Calculated properties

intermetallic Ti$_{4}$V$_{2}$PdAu [Pm, no. 6]; HSE06 hybrid DFT (remark: doubtful: it includes the strain energy of another functional's geometry); alloy formation enthalpy from the Ama2 parent compounds Ti$_{2}$VAu and Ti$_{2}$VPd: -4.165 meV per atom
Ti8V4Pd3Au [Cm]; HSE06 hybrid DFT (remark: doubtful: it includes the strain energy of another functional's geometry); alloy formation enthalpy from the Ama2 parent compounds Ti$_{2}$VAu and Ti$_{2}$VPd: -3.892 meV per atom